Computed values

[DFT-LDA] ZrTi4S10 (space group P-3m1), neutral Zr interstitial, 45-atom cell, from the pure elements (remark: doubtful: it includes the strain energy of another functional's geometry): formation energy = -3.78 eV
[BEEF-vdW] NiBi₂F₈ (space group C2/m) (remark: not the ground state; doubtful): mean electron effective mass = 6.89 m_e
[DFT (PBEsol)] Y₄PdS₂ (space group Cmcm) (remark: doubtful: it relaxed to a cell whose proportions differ from the given one's by over 8%): density of states within about 0.4 eV of the Fermi level = 0.640 states/eV per atom
[WC] AlSiCN(11-20) (space group P3m1), t_film = 7.7 Å: calculated band gap = 1.92 eV
[r2SCAN+rVV10] ZrNi₂Si₂(100) (space group I4/mmm), t_film = 7.5 Å: surface energy = 2.68 J/m2
[DFT (PBEsol)] Ir₂Co₅ (space group R-3m): lowest optical phonon at the zone centre (negative if imaginary) = 52.07 cm⁻¹
[SevenNet-0 (machine-learned potential)] Ag₂IrF₆ (space group P-31m), neutral vacancy on the F sublattice, 27-atom host supercell, chemical potentials taken from the elemental phases: formation energy = 2.95 eV
[r2SCAN+SOC] CsCl-type PdCu (remark: doubtful: the average over energy may be far from the value at the Fermi level itself, and can even change the other way): density of states within about 0.4 eV of the Fermi level = 1.017 states/eV per atom
[DFT (PBEsol)] MnZn2N3 (space group Cmc21), (100) surface, 9.4 Å film (remark: not the ground state): surface energy = 1.11 J/m2
[DFT (PBEsol)] Cr₄AuGeC₂(11-20) (space group P-6m2), t_film = 5.8 Å: surface energy = 2.49 J/m2
[PET-OMat-S (machine-learned potential)] Ti5Pt4Pd (space group P4/mmm): volume = 15.5 Å³/atom
[PET-OMat-S (machine-learned potential)] MnFe₆Pt₃Ni₄ (space group P4mm): elastic constant C44 = 116.6 GPa, Poisson's ratio (Hill average) = 0.283
[r2SCAN meta-GGA] CaLaAsSe (space group R3m), neutral La on the Ca site, cell size N_atoms = 28: mean outward shift of the defect site's first shell of neighbours = 0.005 Å, largest shift of a host atom = 0.041 Å
[HSE06 hybrid DFT] Hf₂WTiC₄ (space group R3m), neutral Ti on the W site, cell size N_atoms = 32: density of states within about 0.4 eV of the Fermi level = 0.171 states/eV per atom
[DFT (PBEsol)] copper aluminate spinel, substitutional Cl on the O site, 3.12% Cl doping: density of states within about 0.4 eV of the Fermi level = 0.472 states/eV per atom, spin polarisation near the Fermi level = -67.34 %, net spin moment of the cell = 7 μB, largest spin moment on one atom = 0.596 μB
[SevenNet-l3i5 (machine-learned potential)] Sr₂Au (space group Pnnm): volume = 44.0 Å³/atom
[DFT-LDA] RuIr₃Co(100) (space group C2/m), t_film = 9.7 Å: density of states within about 0.2 eV of the Fermi level = 1.221 states/eV per atom, spin polarisation near the Fermi level = -3.47 %, largest spin moment on one atom = 1.421 μB
[r2SCAN meta-GGA] Zn₁₂SbAs₇O₂₄ (space group P1): formation energy = -1.51 eV/atom
[r2SCAN meta-GGA] Ru₂CuCo₂ (space group Cm): net magnetic moment = 0.87 μB/atom
[r2SCAN meta-GGA] Fe₆CoGe (space group P4/mmm), neutral vacancy on the Fe sublattice (site 1 of 3), cell size N_atoms = 32: density of states within about 0.4 eV of the Fermi level = 0.556 states/eV per atom, spin polarisation near the Fermi level = -43.94 %, net spin moment of the cell = 69.09 μB, largest spin moment on one atom = 2.908 μB
[OFR2] Ta8Mo (space group I4/mmm), neutral H interstitial, 27-atom cell, from the pure elements (remark: doubtful: it includes the strain energy of another functional's geometry): formation energy = -0.51 eV
[HSE06 hybrid DFT] ordered W₀.₅Mo₀.₅Ge, slab model of the (11-20) surface, t ≈ 10 Å, outermost Ge atoms replaced with Si: work function = 4.21 eV
[PET-OMAD-S (machine-learned potential)] La₆Ge₂AsTe₃ (space group P-1), neutral vacancy on the Te sublattice (site 2 of 2), 36-atom host supercell, chemical potentials taken from the elemental phases: formation energy = 2.90 eV
[DFT-LDA] ScRuPb₂O₆ (space group P2₁/c), neutral vacancy on the Sc sublattice, cell size N_atoms = 40 (remark: not the ground state): density of states within about 0.4 eV of the Fermi level = 0.516 states/eV per atom, net spin moment of the cell = 0.014 μB, largest spin moment on one atom = 0.010 μB